DFT results

[hybrid DFT (HSE06)] PbMgGe2O6 [#148]: calculated band gap Eg = 4.29 eV
[DFT (r2SCAN)] Nd2Os3Si3 [#129], nonmagnetic calculation (remark: 4f levels left out): calculated band gap Eg = 0.00 eV
[DFT (r2SCAN)] Nb2RuP3 [#155]: calculated band gap Eg = 0.00 eV
[hybrid DFT (HSE06)] Na3TaS4 [#215]: calculated band gap Eg = 4.27 eV
[DFT-PBE] NaSnN [P63mc]: calculated band gap Eg = 0.92 eV
[r²SCAN+rVV10] HfTaTe4 [#12]: calculated band gap Eg = 0.00 eV
[DFT (r2SCAN)] FeBe3 [#115]: calculated band gap Eg = 0.00 eV
[r²SCAN+U] NaMoO3 [#2]: calculated band gap Eg = 0.00 eV